When SiH₄* → SiH₃* + H* on Si-terminated C54-TiSi₂(111) with 10.3 Cl/nm² preadsorbed (supercell area of 1.36 nm²) is calculated with optB88-vdW//rev-vdW-DF2 (remark: the same calculation in rev-vdW-DF2 missed its lab check on clean surfaces' barriers; the surface itself rearranges; the layer rearranges into a lower form than its reference; the layer has a lower arrangement that the search missed; counts from the reactant's rearranged layer; the top may be too high, as its layer is in a higher form than the reactant's; may include a further rebuilding of the surface), the activation barrier from the adsorbed reactant is 1.18 eV.
We ran rev-vdW-DF2 on *CH₂C → *CHC + *H over Ru(0001) (remark: this method missed its lab check) and found that its activation barrier from the adsorbed reactant is 0.81 eV.
When the reaction Zr(N(CH3)2)* → Zr* + N(CH3)2* on Si-terminated ZrSi2(021) (axes c < a < b) is calculated with RPBE//rev-vdW-DF2 (remark: the barrier may be too low, as DFT didn't follow the whole path), the activation barrier from the adsorbed reactant is 1.73 eV.
When the reaction PhEt* → cyclo[C(CHCH3)CHCHCHCHCH]* + H* on Mo(321) (PhEt: ethylbenzene) is calculated with optB88-vdW//rev-vdW-DF2 (remark: the same calculation in rev-vdW-DF2 missed its lab check), the activation barrier from the adsorbed reactant is 0.19 eV and the energy of the transition state relative to the gas-phase reactant is -2.23 eV.
We ran RPBE//rev-vdW-DF2 on *SiF₄ → *SiF₃ + *F on Ir(211) predosed with silicon to 16.4 atoms nm⁻² (supercell area of 1.09 nm²) (remark: the surface itself rearranges; the layer rearranges into a lower form than its reference; the layer is metastable) and found that its activation barrier from the adsorbed reactant is 1.12 eV and its reverse activation barrier from the separately adsorbed products is 1.72 eV.
When *Al(CH₃)₂Cl → *Al(CH₃)₂ + *Cl over Cu(111) is calculated with rev-vdW-DF2 (remark: this method missed its lab check), the activation barrier from the adsorbed reactant is 0.28 eV and the energy of the transition state relative to the gas-phase reactant is -0.74 eV.
We ran r²SCAN+rVV10//rev-vdW-DF2 on *HCHO → *HCO + *H over Co(0001) (remark: the same calculation in rev-vdW-DF2 missed its lab check) and found that its activation barrier from the adsorbed reactant is 0.27 eV and its energy of the transition state relative to the gas-phase reactant is -1.08 eV.
We ran rev-vdW-DF2 on N₂H₄(a) → 2 NH₂(a) over Rh(211) (remark: this method missed its lab check) and found that its activation barrier from the adsorbed reactant is 0.36 eV and its energy of the transition state relative to the gas-phase reactant is -1.43 eV.
When the reaction Ti(N(CH3)2)(NH2)* → Ti(N(CH3)2)(NH)* + H* on N/Ti-terminated TiN(100) is calculated with RPBE//rev-vdW-DF2 (remark: the barrier may be too low, as DFT didn't follow the whole path), the activation barrier from the adsorbed reactant is 0.84 eV.
We ran RPBE//rev-vdW-DF2 on dissociation of adsorbed C₂H₂ into 2 adsorbed CH on the Al-terminated Al₃Ta(110) surface and found that its activation barrier from the adsorbed reactant is 0.97 eV and its energy of the transition state relative to the gas-phase reactant is -0.20 eV.
We ran optB88-vdW//rev-vdW-DF2 on the elementary step CHCHCHCHCHCHCHC* → CHCHCHCH* + CHCHCHC* on θ-CuAl₂(001) with Al termination (remark: the same calculation in rev-vdW-DF2 missed its lab check) and found that its activation barrier from the adsorbed reactant is 1.43 eV.
When SiH₃Br* → SiH₂Br* + H* on the Si-terminated Mo₃Si(110) surface is calculated with r²SCAN+rVV10//rev-vdW-DF2 (remark: the same calculation in rev-vdW-DF2 missed its lab check; it probably has a faster way to split; the top lies below the separated reactants or products), the activation barrier from the adsorbed reactant is 0.19 eV and the energy of the transition state relative to the gas-phase reactant is -1.55 eV.
When the reaction Al(CH3CH(CH2)CH3)(CH3CH(CH3)O)* → Al(CH3CH(CH2)CH3)* + CH3CH(CH3)O* on Al-terminated Al3Ti(110) is calculated with rev-vdW-DF2 (remark: this method missed its lab check; the saddle has no imaginary mode on a rigid slab), the activation barrier from the adsorbed reactant is 0.74 eV.
We ran optB88-vdW//rev-vdW-DF2 on the reaction CH2CH* → C2H2* + H* on Si-terminated Mo5Si3(110) (remark: the same calculation in rev-vdW-DF2 missed its lab check; the barrier may be too low, as DFT didn't follow the whole path) and found that its activation barrier from the adsorbed reactant is 0.79 eV.
When Al(CH₃CH(CH₂)CH₃)F(ad) dissociation to Al(CH₃CH(CH₂)CH₃)(ad) + F(ad) over RhAl(110) (Al/Rh termination) is calculated with r²SCAN+rVV10//rev-vdW-DF2 (remark: the same calculation in rev-vdW-DF2 missed its lab check), the activation barrier from the adsorbed reactant is 0.85 eV.
When the reaction H2* → 2 H* on Mo/Si-terminated tetragonal MoSi2(110) is calculated with r²SCAN+rVV10//rev-vdW-DF2 (remark: the same calculation in rev-vdW-DF2 missed its lab check), the activation barrier from the adsorbed reactant is 0.31 eV and the energy of the transition state relative to the gas-phase reactant is -0.38 eV.